DFT results

WC predicts that In substituting for Al (In_Al) in Al1 Au1 (P-6m2, no. 187) (with 8.33% indium) has a density of states N(E) averaged over approximately E_F ± 0.4 eV of 0.273 states/eV per atom.